## Si(111) fully capped with H on top Si sites, 5.2 nm⁻² of which have been exchanged for F, one impact of a neutral 25 eV Ar atom, incident along the normal, on a line that passes 1.28 Å from F 1.6 Å above the top and 1.25 Å from Si 0.1 Å below the top, slab at 0 K
r2SCAN+rVV10 on r2SCAN geometries results
remark: not checked against measurements; an atom ended towards the impact's periodic image; one trajectory, not a mean
lasting energy change (of the relaxed slab holding the Ar and whatever left it, at rest, over the untouched slab and the free projectile): 8.68 eV